r2SCAN on HSE06 geometries predicts that Li on C's site in C (Fd-3m) (charge +1, spin 1, about C3v symmetry, nucleus: C with 4 C at 1.54 to 1.55 Å, 2.36 Å from the atom with the most spin, mean of 3 alike) (remark: may be spin-contaminated) has a net spin within the atom's Voronoi cell of 0.041 electrons.
DD-RSH-CAM predicts that Sr on Ga's site in zinc-blende GaP (F-43m) (remark: this method missed its lab check) has a (-1/0) CTL above the VBM of 0.81 eV and a (-1/0) CTL below the CBM of 1.50 eV.